Calculated properties

Task: estimate the RPBE result for an O vacancy near the interface of amorphous Al2O3 on amorphous In3GaZn2O8 (6.6 Å into the amorphous In3GaZn2O8 from interface 2, total charge 0, reaction: the O vacancy + H2 → 2 H on its cations) (remark: one path at one site in one model; the H2 is bound to the site; an end point may not be fully relaxed; not checked against measurements).
Answer: energy of the final state relative to the neutral site alone and H2 in the gas 1.36 eV

Q: What does r2SCAN+rVV10 give for an O vacancy near the interface of Al2O3 on cation-terminated In0.5Ga0.5As(001) (0.1 Å into the In0.5Ga0.5As from interface 1, the upper cation-terminated (001) face of In0.5Ga0.5As against Al2O3, total charge 0, reaction: the O vacancy + H2 → 2 H on its cations) (remark: one path at one site in one model; an end point may not be fully relaxed; the path dips below its end; not checked against measurements)?
A: The energy of the final state relative to the neutral site alone and H2 in the gas is 1.07 eV.

Q: What does hybrid DFT (HSE06) give for V_O near the interface of m-HfO₂ (001) over amorphous SiO₂ (2.5 Å into the monoclinic HfO2 from interface 1, total charge 0, reaction: among the atoms of the O vacancy + H2, a step that breaks Hf-H and forms Hf-H and Hf-H) (remark: one path at one site in one model; the path dips below its end; the products have a lower arrangement; not checked against measurements)?
A: The energy of the final state relative to the neutral site alone and H2 in the gas is -0.66 eV.

Task: estimate the RPBE result for an O vacancy near the interface of a-Al₂O₃ on In₂O₃(001) in the bixbyite (Ia-3) structure (5.1 Å into the amorphous Al2O3 from interface 2, total charge 0, reaction: the O vacancy + H2 → 2 H on its cations) (remark: one path at one site in one model; not checked against measurements).
Answer: energy of the final state relative to the neutral site alone and H2 in the gas -0.54 eV

Q: What does DFT (r2SCAN) give for near-interfacial V_O in an amorphous Al₂O₃/InGaZnO₄ bilayer, both layers amorphous (6.4 Å into the amorphous InGaZnO4 from interface 1, total charge 0, reaction: the O vacancy + H2 → 2 H on its cations) (remark: one path at one site in one model; an end point may not be fully relaxed; the path dips below its end; not checked against measurements)?
A: The energy of the final state relative to the neutral site alone and H2 in the gas is 1.04 eV.

Task: estimate the HISS result for near-interfacial V_O in an amorphous HfO₂/InGaZn₄O₇ bilayer, both layers amorphous (1.8 Å into the amorphous InGaZn4O7 from interface 1, total charge 0, reaction: the O vacancy + H2 → 2 H on its cations) (remark: one path at one site in one model; an end point may not be fully relaxed; not checked against measurements).
Answer: energy of the final state relative to the neutral site alone and H2 in the gas -0.19 eV

Task: estimate the RPBE result for a regular Al-O bond near the interface of Al2O3 on Ge(001) (0.9 Å into the amorphous Al2O3 from interface 1, the upper (001) face of Ge against Al2O3, total charge 0, reaction: Al-O + H2 → Al-H + H-O) (remark: one path at one site in one model; the end is hardly a minimum; not checked against measurements).
Answer: energy of the final state relative to the neutral site alone and H2 in the gas 2.71 eV

Task: estimate the hybrid DFT (HSE06) result for missing O atom near the interface of amorphous SiO₂ with amorphous InGaZnO₄, atomistic model 2 (1.2 Å into the amorphous InGaZnO4 from interface 1, total charge 0, reaction: the O vacancy + H2 → 2 H on its cations) (remark: one path at one site in one model; an end point may not be fully relaxed; the products have a lower arrangement; not checked against measurements).
Answer: energy of the final state relative to the neutral site alone and H2 in the gas 0.40 eV

Task: estimate the DFT (r2SCAN) result for an O vacancy near the interface of amorphous Al2O3 on amorphous InGaZn4O7 (5.1 Å into the amorphous Al2O3 from interface 2, total charge 0, reaction: the O vacancy + H2 → 2 H on its cations) (remark: one path at one site in one model; not checked against measurements).
Answer: energy of the final state relative to the neutral site alone and H2 in the gas -0.88 eV

Task: estimate the RPBE result for near-interface regular Ga–O bond, a-HfO₂ on a-InGa₃Zn₂O₈ (1.6 Å into the amorphous InGa3Zn2O8 from interface 2, total charge 0, reaction: among the atoms of Ga-O + H2, a step that breaks Ga-O, In-O, In-O, Hf-O, Hf-H and H-H and forms In-H, O-Hf and O-H) (remark: one path at one site in one model; the products have a lower arrangement; not checked against measurements).
Answer: energy of the final state relative to the neutral site alone and H2 in the gas 2.57 eV

Q: What does DFT (r2SCAN) give for near-interfacial V_O in an amorphous La₂O₃/SiO₂ bilayer, both layers amorphous (1.8 Å into the amorphous La2O3 from interface 1, total charge 0, reaction: the O vacancy + H2 → 2 H on its cations) (remark: one path at one site in one model; the products have a lower arrangement; a lower spin state wasn't relaxed; not checked against measurements)?
A: The energy of the final state relative to the neutral site alone and H2 in the gas is -2.23 eV.

Q: What does hybrid DFT (HSE06) give for a regular Si-O bond near the interface of amorphous ZrO2 on amorphous SiO2 (1.4 Å into the amorphous SiO2 from interface 1, total charge 0, reaction: Si-O + H2 → Si-H + H-O) (remark: one path at one site in one model; the products have a lower arrangement; not checked against measurements)?
A: The energy of the final state relative to the neutral site alone and H2 in the gas is 2.98 eV.

Q: What does r2SCAN+rVV10 give for near-interfacial V_O in an amorphous Al₂O₃/InGa₃Zn₂O₈ bilayer, both layers amorphous (1.9 Å into the amorphous Al2O3 from interface 2, total charge 0, reaction: the O vacancy + H2 → 2 H on its cations) (remark: one path at one site in one model; not checked against measurements)?
A: The energy of the final state relative to the neutral site alone and H2 in the gas is -0.27 eV.

Q: What does DFT (r2SCAN) give for V_O near the orthorhombic Hf₀.₅Zr₀.₅O₂(100)/amorphous SiO₂ interface (0.7 Å into the orthorhombic Hf0.5Zr0.5O2 from interface 1, total charge 0, reaction: the O vacancy + H2 → 2 H on its cations) (remark: one path at one site in one model; the H2 is bound to the site; not checked against measurements)?
A: The energy of the final state relative to the neutral site alone and H2 in the gas is -1.37 eV.

Task: estimate the RPBE result for near-interfacial V_O in an amorphous HfO₂/In₃GaZn₂O₈ bilayer, both layers amorphous (2.0 Å into the amorphous In3GaZn2O8 from interface 2, total charge 0, reaction: the O vacancy + H2 → 2 H on its cations) (remark: one path at one site in one model; not checked against measurements).
Answer: energy of the final state relative to the neutral site alone and H2 in the gas 1.29 eV

Q: What does RPBE give for a regular Hf-O bond near the interface of amorphous HfO2 on amorphous In2O3 (2.0 Å into the amorphous HfO2 from interface 1, total charge 0, reaction: Hf-O + H2 → Hf-H + H-O) (remark: one path at one site in one model; an end point may not be fully relaxed; the path dips below its end; the products have a lower arrangement; not checked against measurements)?
A: The energy of the final state relative to the neutral site alone and H2 in the gas is 2.00 eV.